formula, symmetry, method, result, observed
ZrTiMoO6, No. 8, r2SCAN, density ρ 5.739 g/cm3; average nearest-neighbor distance ⟨dNN⟩ 2.009 Å; unit-cell edge length a 15.20 Å; cell length b 3.242 Å; c 4.022 Å; interaxial angle β in the conventional cell 104.9 deg, -
Ge2H6O2Se, No. 63, HSE06+D3, density ρ 2.762 g/cm3; average nearest-neighbor distance ⟨dNN⟩ 1.550 Å; unit-cell edge length a 7.628 Å; cell length b 9.518 Å; c 8.687 Å; mean distance between the selenium site and the 2 closest atoms 1.648 Å, -
Ga2SnGeSb2Te8, No. 6, r2SCAN+rVV10, density ρ 6.296 g/cm3; average nearest-neighbor distance ⟨dNN⟩ 2.864 Å; unit-cell edge length a 7.422 Å; cell length b 4.144 Å; c 14.03 Å; interaxial angle β in the conventional cell 102.9 deg, -
CsHgAs3O6, R3, r2SCAN, density ρ 4.920 g/cm3; average nearest-neighbor distance ⟨dNN⟩ 1.905 Å; unit-cell edge length a 9.801 Å; c 7.964 Å; mean distance between the mercury site and the 3 closest atoms 2.420 Å, -
CaIr2In2, No. 11, PBEsol, density ρ 10.09 g/cm3; average nearest-neighbor distance ⟨dNN⟩ 2.674 Å; unit-cell edge length a 4.573 Å; cell length b 4.307 Å; c 10.99 Å; interaxial angle β in the conventional cell 96.02 deg, -
ScGaCl6, C2, HSE06+D3, density ρ 2.653 g/cm3; average nearest-neighbor distance ⟨dNN⟩ 2.388 Å; unit-cell edge length a 6.244 Å; cell length b 10.81 Å; c 6.404 Å; interaxial angle β in the conventional cell 108.5 deg, -
Fe6Al2O, No. 225, PBEsol, density ρ 7.025 g/cm3; average nearest-neighbor distance ⟨dNN⟩ 2.042 Å; unit-cell edge length a 7.262 Å; average distance from the Fe site to the atoms in its nearest-neighbour shell 1.892 Å, -
Sn5C4O, No. 166, r2SCAN, density ρ 7.813 g/cm3; average nearest-neighbor distance ⟨dNN⟩ 2.336 Å; unit-cell edge length a 3.412 Å; c 41.59 Å; mean distance between the tin site and the 6 closest atoms 2.413 Å, -
Ga2Al2NAs3, No. 115, r2SCAN, density ρ 4.603 g/cm3; average nearest-neighbor distance ⟨dNN⟩ 2.302 Å; unit-cell edge length a 3.816 Å; c 10.70 Å; mean distance between the gallium site and the 2 closest atoms 2.124 Å, -
Zr2PtCo3Si4, P-4m2, r2SCAN, density ρ 7.966 g/cm3; average nearest-neighbor distance ⟨dNN⟩ 2.374 Å; unit-cell edge length a 3.837 Å; c 9.437 Å; average distance from the Co site to the atoms in its nearest-neighbour shell 2.267 Å, -
Au2AlAsSe4, I-4, HSE06, density ρ 6.526 g/cm3; average nearest-neighbor distance ⟨dNN⟩ 2.487 Å; unit-cell edge length a 5.967 Å; c 11.60 Å; mean distance between the aluminum site and the 4 closest atoms 2.411 Å, -
Cd2SSe, No. 156, r2SCAN, density ρ 5.134 g/cm3; average nearest-neighbor distance ⟨dNN⟩ 2.577 Å; unit-cell edge length a 4.253 Å; c 6.936 Å; mean distance between the cadmium site and the 4 closest atoms 2.604 Å, -
K4NiPtSe4, No. 8, PBEsol, density ρ 4.531 g/cm3; average nearest-neighbor distance ⟨dNN⟩ 2.751 Å; unit-cell edge length a 11.91 Å; cell length b 3.669 Å; c 12.18 Å; interaxial angle β in the conventional cell 90.40 deg, -
ScTiO3, No. 31, HSE06, density ρ 4.812 g/cm3; average nearest-neighbor distance ⟨dNN⟩ 2.051 Å; unit-cell edge length a 2.924 Å; cell length b 5.827 Å; c 11.41 Å; average distance from the Ti site to the atoms in its nearest-neighbour shell 2.165 Å, -
C4H9NO2Te, No. 2, HSE06+D3, density ρ 2.298 g/cm3; average nearest-neighbor distance ⟨dNN⟩ 1.175 Å; unit-cell edge length a 5.219 Å; cell length b 5.491 Å; c 12.53 Å; average distance from the Te site to the atoms in its nearest-neighbour shell 1.662 Å, -
CuAlTe2, No. 160, r2SCAN, density ρ 5.213 g/cm3; average nearest-neighbor distance ⟨dNN⟩ 2.569 Å; unit-cell edge length a 4.282 Å; c 20.80 Å; mean distance between the tellurium site and the 4 closest atoms 2.626 Å, "CuAlTe2 (chalcopyrite, I-42d): density = 5.5 g/cm³"
Ir3PtCu2Al10, No. 38, r2SCAN, density ρ 8.664 g/cm3; average nearest-neighbor distance ⟨dNN⟩ 2.557 Å; unit-cell edge length a 5.794 Å; cell length b 7.035 Å; c 10.99 Å; mean distance between the iridium site and the 12 closest atoms 2.708 Å, -
Au2AsPSe8, No. 81, PBEsol, density ρ 6.575 g/cm3; average nearest-neighbor distance ⟨dNN⟩ 2.384 Å; unit-cell edge length a 7.275 Å; c 5.399 Å; average distance from the Se site to the atoms in its nearest-neighbour shell 2.362 Å, -
GaB4AsSb4, R3m, r2SCAN, density ρ 5.876 g/cm3; average nearest-neighbor distance ⟨dNN⟩ 2.251 Å; unit-cell edge length a 3.770 Å; c 46.49 Å; mean distance between the boron site and the 4 closest atoms 2.284 Å, -
Sr3N2, C2/m, r2SCAN, density ρ 4.517 g/cm3; average nearest-neighbor distance ⟨dNN⟩ 2.559 Å; unit-cell edge length a 15.93 Å; cell length b 4.064 Å; c 10.08 Å; interaxial angle β in the conventional cell 100.6 deg, -
Au5In2Sn2, No. 164, PBEsol, density ρ 12.49 g/cm3; average nearest-neighbor distance ⟨dNN⟩ 2.807 Å; unit-cell edge length a 4.285 Å; c 12.14 Å; mean distance between the tin site and the 6 closest atoms 2.847 Å, -
SnSe2, No. 166, HSE06+D3, density ρ 5.627 g/cm3; average nearest-neighbor distance ⟨dNN⟩ 2.698 Å; unit-cell edge length a 3.813 Å; mean distance between the tin site and the 6 closest atoms 2.698 Å, "SnSe2 (trigonal, P-3m1): density = 6.01 g/cm³"
PdIn2F5, No. 123, r2SCAN, density ρ 4.792 g/cm3; average nearest-neighbor distance ⟨dNN⟩ 2.234 Å; unit-cell edge length a 5.938 Å; c 4.236 Å; mean distance between the indium site and the 10 closest atoms 2.982 Å, -
CaZnSi, No. 187, PBEsol, density ρ 3.555 g/cm3; average nearest-neighbor distance ⟨dNN⟩ 2.646 Å; unit-cell edge length a 4.114 Å; c 4.257 Å; mean distance between the calcium site and the 12 closest atoms 3.189 Å, -